First-principles data

LAK on r2SCAN geometries gives a Ga atom (bonded to 4 O; 3.87 Å from the defect) at an O vacancy (charge 0; the missing O was bonded to 1 Ga and 2 Zn; nearest metals Ga at 1.5 Å, Zn at 1.7 Å, Zn at 2.8 Å, In at 3.1 Å and Ga at 3.6 Å) in amorphous InGaZnO4 of low density (4.75 g/cm³) (remark: such values missed their lab check; a learned potential made the glass) a nuclear quadrupole coupling constant C_Q of ⁷¹Ga of -9.2 MHz.